1. Pt3Mn4 in #146, at 15 GPa: DFT (PBEsol) (remark: not the ground state; doubtful: the cells may be in different spin or electronic states, so their differences needn't come from the stated change) cell volume per atom 12 Å3/atom
2. HfScIr2 in #131, +1.2% uniaxial strain along [100]: DFT (r2SCAN) unit-cell parameter c 6.662 Å, density 14.84 g/cm^3, average nearest-neighbor distance 2.801 Å, shortest Hf nearest-neighbour distance 2.795 Å, longest Hf–neighbour distance in the first coordination sphere 2.808 Å, avg. transverse strain ε_T -0.859 %